1. Ag2GeTe2S (space group Cmc21): r2SCAN optical dielectric constant calculated with r2SCAN 11.99